First-principles data

Formula & Symmetry & System & Functional & Remark & Result \\
\hline
fragmentation of surface-bound SiIOCH(CH$_{2}$N(CH$_{3}$)$_{2}$)(CH$_{3}$) into SiI and 1-dimethylamino-2-propanolate (dmap) adsorbates on NiSi$_{2}$(111) with silicon termination & - & dmap: 1-dimethylamino-2-propoxide & RPBE//rev-vdW-DF2 & not checked against measurements & reaction energy (each species adsorbed separately) -0.40 eV \\
Si & Fd-3m, no. 227 & Si-site As at the (111) ISF, q = +1, with respect to the same defect in the bulk & r²SCAN (VASP) & not checked against measurements; may be wrong, to judge by measurements & site energy (0.4 Å from the fault's middle, in hexagonal stacking) -0.001 eV; site energy (2.8 Å from the fault's middle, in hexagonal stacking) -0.007 eV; site energy (3.6 Å from the fault's middle, in cubic stacking) 0.008 eV; site energy (5.9 Å from the fault's middle, in cubic stacking) 0.005 eV; site energy (9.8 Å from the fault's middle, in cubic stacking) 0.001 eV \\
the aqueous cleavage of the Si-Si bond of SiH(OH)2-SiH3 (a cluster model of silicon) by F⁻ & - & 3 further explicit waters, etchant at 1 mol/L, associative path & LC-ωPBE-D3(BJ)/SMD//B3LYP-D4 & this method missed its lab check & Gibbs energy of the reactant complex relative to the separated reactants (25 °C) 19.5 kJ/mol; Gibbs energy of the first transition state relative to the separated reactants (Si-F forms, 25 °C) 44.4 kJ/mol; Gibbs energy of the intermediate relative to the separated reactants (adduct, 25 °C) 36.3 kJ/mol; Gibbs energy of the second transition state relative to the separated reactants (Si-Si breaks and H transfer, 25 °C) 68.0 kJ/mol; Gibbs energy of the product complex relative to the separated reactants (25 °C) -72.3 kJ/mol \\
hydrogenated a-SiCN containing 39 atom % H (Si$_{36}$N$_{22}$C$_{28}$H$_{54}$ supercell) & - & reaction Si-C + HF → Si-F + H-C of one molecule with one Si-C bond, a single bond of length 1.87 Å selected for low TS energy, target Si bound to 4 C, departing C bound to 1 H plus 3 Si at 85°, 104° and 123° from the bond & r²SCAN+rVV10 & this method missed its lab check on reaction energies; the glass is a bond-switching model & reaction energy (from the free gas and the empty glass, negative if favourable) -1.63 eV \\